Calculated properties

formula & case & method & remark & result \\
\hline
amorphous SiO$_{2}$ surface model (OH coverage = 4.1 nm⁻²) & band of the symmetric Si-C stretch of CH3 bonded to Si (mixed with the motion of the slab's own bonds; one mode per cell) at the reacting site before the step O-H* + O-SiMe2(NMe2)* → (O)2SiMe2* + HNMe2 (earlier: SiMe2(NMe2)2 binds at O-H and loses NMe2 as HNMe2), 1.5 nm² cell & rev-vdW-DF2 & one small patch, and a learned potential made the glass & average length of the stretching bonds 1.863 Å \\
hydrogen-terminated Si(001) 2×1 surface & band of the Si-H stretch of SiH bonded to two Si (one mode per cell) at the reacting site after the step H* + H* → H2(g) (with both atoms from the first of two neighbouring top atoms that aren't dimerised (SiH-H and SiH-H); each site atom also has an outer H), 2.4 nm² cell & r2SCAN+rVV10 & the product may have lower forms & average length of the stretching bonds 1.492 Å; axial component of the bond's Cartesian interatomic force constant 16.2 eV/Å² \\